Computed values

AlYO3 in P3m1 was studied in GW (G0W0 from PBE), where its calculated bandgap energy equals 4.45 eV.
Within LDA (VWN), a two-dimensional (2D) nanosheet of HfS₂ (hafnium disulfide) (+1.5% biaxial strain in its plane) is found to have a calculated bandgap energy of 1.34 eV.
Within PBE0@PBE, Li₅PS₄Cl₂ in Amm2, no. 38 is found to have a calculated bandgap energy of 4.57 eV.
rocksalt lead selenide in Fm3̄m, no. 225 (+0.8% biaxial strain in the (001) plane) was studied in GW (G0W0 from PBE), where its calculated bandgap energy equals 0.81 eV. When unstrained PbSe (Fm-3m) is measured, the band gap is 0.27 eV (approximate).
CdZn₃S₃Se in R3m, no. 160 was studied in PBEsol+D3(BJ), where its calculated bandgap energy equals 1.44 eV.
Bi4O3S3 in P2/m was studied in r²SCAN, where its calculated bandgap energy equals 0.78 eV.
PtNiGeSi in Pm, no. 6 (+1.5% uniaxial strain along [010]) was studied in LDA, where its calculated bandgap energy equals 0.00 eV.
Within LDA, AuGaTe₂ in P3̄m1, no. 164 (on the lattice of AuAlTe2) is found to have a calculated bandgap energy of 0.00 eV.
Within WC, Ba₃ZrTi₂O₉ in P4mm, no. 99 (-1% biaxial strain in the (001) plane) is found to have a calculated bandgap energy of 1.80 eV.
SnTe (tin telluride) in P6₃/mmc, no. 194 was studied in optB86b-vdW, where its calculated bandgap energy equals 0.43 eV. Experimentally, SnTe (phase not stated) has a band gap of 0.3 eV (4 K, approximate).
Ca₂HfPbO₆ in P4/mmm, no. 123 was studied in PBEsol0, where its calculated bandgap energy equals 2.83 eV.
Within GGA-PBE, TiVCSn in P3m1 (on the lattice of GaVCSn) is found to have a calculated bandgap energy of 0.00 eV.
Within r2SCAN+D3(BJ), β-Hg2MoO4 in P21/c (+1.6% uniaxial strain along [001]) is found to have a calculated bandgap energy of 2.13 eV.
V₃PdCu₃Mg in P4mm, no. 99 (-1.2% biaxial strain in the (001) plane) was studied in GGA-PBE, where its calculated bandgap energy equals 0.00 eV.
CdAuP3 in C2/m (-3% biaxial strain in the (010) plane) was studied in WC, where its calculated bandgap energy equals 0.00 eV.
MgCdZnO₃ in Cm, no. 8 (at 8 GPa) was studied in GGA-PBEsol, where its calculated bandgap energy equals 0.88 eV.
Within HSE, thortveitite-type yttrium disilicate is found to have a calculated bandgap energy of 6.65 eV.
Within PBE+D3, MgZnO2 in P3m1 (+1.5% uniaxial strain along [0001], other dimensions held) is found to have a calculated bandgap energy of 1.72 eV. Experiment gives Mg0.5Zn0.5O (alloy) a band gap of 4.5 eV (film, metastable solid solution).
Within HSE06@PBE, GeBiSb₃Te₇ in P3m1, no. 156 (remark: doubtful: the step to a band edge, which was taken from another method's bands, may not hold here) is found to have a calculated bandgap energy of 0.35 eV.
Within HSE06@PBE, ordered WS₀.₂₅Se₁.₇₅ in P3m1, no. 156 is found to have a calculated bandgap energy of 1.15 eV.
Within GGA-PBE, RhCuAl₄ in P4/mmm, no. 123 (at 3 GPa) is found to have a calculated bandgap energy of 0.00 eV.
Within GGA-PBE, Na₂InSn in P6₃/mmc, no. 194 is found to have a calculated bandgap energy of 0.00 eV.
L11 PtAg was studied in PW91, where its calculated bandgap energy equals 0.00 eV.
Within GW (G0W0 from PBE), cubic CsPbCl3 in Pm-3m (+1.6% biaxial strain in the (111) plane, other dimensions held) is found to have a calculated bandgap energy of 3.34 eV.